Computed values

| Formula | Symmetry | Case | Theory | Result |
|---|---|---|---|---|
| In5CuO8 | F-43m | uniaxial strain ε = +0.5% along [001] | PBE | density of electronic states g(E) within roughly 0.4 eV on either side of the Fermi level 0.230 states/eV per atom; strain-induced change in total energy 0.086 meV/atom; uniaxial stress σ (positive in tension) 0.461 GPa |
| HfSi3O8 | Cmmm | - | HSEsol | computed band gap 5.05 eV |